Calculated properties

Formula  Symmetry  Method  Result
Rb2K2HgAs2  R-3m  r2SCAN + SOC  spin splitting ΔEVB 0.00 meV; spin-splitting parameter α of the valence band 0.00 eV Å; conduction band spin-splitting energy 0.00 meV; conduction-band spin-splitting coefficient α 0.00 eV Å
Cs2TeI4Br2  I4/mmm  r2SCAN + SOC  spin splitting ΔEVB 0.00 meV; spin-splitting parameter α of the valence band 0.00 eV Å; conduction band spin-splitting energy 0.00 meV; conduction-band spin-splitting coefficient α 0.00 eV Å
Ag2TeSe2S  Cc  r2SCAN + SOC  spin splitting ΔEVB 29 meV; conduction band spin-splitting energy 54 meV
N2H3I3  P21/m  r2SCAN + SOC  spin splitting ΔEVB 0.00 meV; spin-splitting parameter α of the valence band 0.00 eV Å; conduction band spin-splitting energy 0.00 meV; conduction-band spin-splitting coefficient α 0.00 eV Å
Bi2MgF12  P-1  r2SCAN + SOC  spin splitting ΔEVB 0.00 meV; spin-splitting parameter α of the valence band 0.00 eV Å; conduction band spin-splitting energy 0.00 meV; conduction-band spin-splitting coefficient α 0.00 eV Å
Sr2ZnF6  Cmce  r2SCAN + SOC  spin splitting ΔEVB 0.00 meV; spin-splitting parameter α of the valence band 0.00 eV Å; conduction band spin-splitting energy 0.00 meV; conduction-band spin-splitting coefficient α 0.00 eV Å
Na2GaAlO4  I-4  r2SCAN + SOC  spin splitting ΔEVB 0.00 meV; conduction band spin-splitting energy 0.00 meV
Sr3IO6  R-3  r2SCAN + SOC  spin splitting ΔEVB 0.00 meV; spin-splitting parameter α of the valence band 0.00 eV Å; conduction band spin-splitting energy 0.00 meV; conduction-band spin-splitting coefficient α 0.00 eV Å
KTl2YCl6  P21/c  r2SCAN + SOC  spin splitting ΔEVB 0.00 meV; spin-splitting parameter α of the valence band 0.00 eV Å; conduction band spin-splitting energy 0.00 meV; conduction-band spin-splitting coefficient α 0.00 eV Å
YAuS2  R-3m  r2SCAN + SOC  spin splitting ΔEVB 0.00 meV; spin-splitting parameter α of the valence band 0.00 eV Å; conduction band spin-splitting energy 0.00 meV; conduction-band spin-splitting coefficient α 0.00 eV Å
CH5N3  P212121  r2SCAN + SOC  spin splitting ΔEVB 0.00 meV; conduction band spin-splitting energy 0.00 meV
rhombohedral Lu6UO12  -  r2SCAN + SOC  spin splitting ΔEVB 0.00 meV; spin-splitting parameter α of the valence band 0.00 eV Å; conduction band spin-splitting energy 0.00 meV; conduction-band spin-splitting coefficient α 0.00 eV Å
Sr2CaAlO4F  Fmmm  r2SCAN + SOC  spin splitting ΔEVB 0.00 meV; spin-splitting parameter α of the valence band 0.00 eV Å; conduction band spin-splitting energy 0.00 meV; conduction-band spin-splitting coefficient α 0.00 eV Å
K2TlRhCl8  P2/m  r2SCAN + SOC  spin splitting ΔEVB 0.00 meV; spin-splitting parameter α of the valence band 0.00 eV Å; conduction band spin-splitting energy 0.00 meV; conduction-band spin-splitting coefficient α 0.00 eV Å
C9H14N4O4  P21  r2SCAN + SOC  spin splitting ΔEVB 4 meV; conduction band spin-splitting energy 0.00 meV
Sb4(P2Se6)3  P21/c  r2SCAN + SOC  spin splitting ΔEVB 0.00 meV; spin-splitting parameter α of the valence band 0.00 eV Å; conduction band spin-splitting energy 0.00 meV; conduction-band spin-splitting coefficient α 0.00 eV Å
C7H2NBr2Cl  P21/m  r2SCAN + SOC  spin splitting ΔEVB 0.00 meV; spin-splitting parameter α of the valence band 0.00 eV Å; conduction band spin-splitting energy 0.00 meV; conduction-band spin-splitting coefficient α 0.00 eV Å
Ba6AsP2N  P21/c  r2SCAN + SOC  spin splitting ΔEVB 0.00 meV; spin-splitting parameter α of the valence band 0.00 eV Å; conduction band spin-splitting energy 0.00 meV; conduction-band spin-splitting coefficient α 0.00 eV Å
CsTeSe3  P21/c  r2SCAN + SOC  spin splitting ΔEVB 0.00 meV; spin-splitting parameter α of the valence band 0.00 eV Å; conduction band spin-splitting energy 0.00 meV; conduction-band spin-splitting coefficient α 0.00 eV Å
FrRb2SiF7  P4/mbm  r2SCAN + SOC  spin splitting ΔEVB 0.00 meV; spin-splitting parameter α of the valence band 0.00 eV Å; conduction band spin-splitting energy 0.00 meV; conduction-band spin-splitting coefficient α 0.00 eV Å
Lu2CBr2  P-3m1  r2SCAN + SOC  spin splitting ΔEVB 0.00 meV; spin-splitting parameter α of the valence band 0.00 eV Å; conduction band spin-splitting energy 0.00 meV; conduction-band spin-splitting coefficient α 0.00 eV Å
NaGaSiO4  P63  r2SCAN + SOC  spin splitting ΔEVB 0.00 meV; conduction band spin-splitting energy 0.00 meV
PbCuO2Cl  Cmcm  r2SCAN + SOC  spin splitting ΔEVB 0.00 meV; spin-splitting parameter α of the valence band 0.00 eV Å; conduction band spin-splitting energy 0.00 meV; conduction-band spin-splitting coefficient α 0.00 eV Å
LiInTeS4  Imma  r2SCAN + SOC  spin splitting ΔEVB 0.00 meV; spin-splitting parameter α of the valence band 0.00 eV Å; conduction band spin-splitting energy 0.00 meV; conduction-band spin-splitting coefficient α 0.00 eV Å
Ta3SBr7  Cm  r2SCAN + SOC  spin splitting ΔEVB 18 meV; conduction band spin-splitting energy 18 meV; conduction-band spin-splitting coefficient α 0.22 eV Å
CuAuAl2Se4  I-42m  r2SCAN + SOC  spin splitting ΔEVB 0.00 meV; spin-splitting parameter α of the valence band 0.08 eV Å; conduction band spin-splitting energy 0.00 meV; conduction-band spin-splitting coefficient α 0.27 eV Å
SrH2Cl2  C2/m  r2SCAN + SOC  spin splitting ΔEVB 0.00 meV; spin-splitting parameter α of the valence band 0.00 eV Å; conduction band spin-splitting energy 0.00 meV; conduction-band spin-splitting coefficient α 0.00 eV Å
Ca2Mg(BO3)2  C2/m  r2SCAN + SOC  spin splitting ΔEVB 0.00 meV; spin-splitting parameter α of the valence band 0.00 eV Å; conduction band spin-splitting energy 0.00 meV; conduction-band spin-splitting coefficient α 0.00 eV Å
SrAlF5  C2/c  r2SCAN + SOC  spin splitting ΔEVB 0.00 meV; spin-splitting parameter α of the valence band 0.00 eV Å; conduction band spin-splitting energy 0.00 meV; conduction-band spin-splitting coefficient α 0.00 eV Å
AcH2At  P-3m1  r2SCAN + SOC  spin splitting ΔEVB 0.00 meV; spin-splitting parameter α of the valence band 0.00 eV Å; conduction band spin-splitting energy 0.00 meV; conduction-band spin-splitting coefficient α 0.00 eV Å
GeNb2Se4  P21/c  r2SCAN + SOC  spin splitting ΔEVB 0.00 meV; spin-splitting parameter α of the valence band 0.00 eV Å; conduction band spin-splitting energy 0.00 meV; conduction-band spin-splitting coefficient α 0.00 eV Å
Cs2Rb3IO6  C2/m  r2SCAN + SOC  spin splitting ΔEVB 0.00 meV; spin-splitting parameter α of the valence band 0.00 eV Å; conduction band spin-splitting energy 0.00 meV; conduction-band spin-splitting coefficient α 0.00 eV Å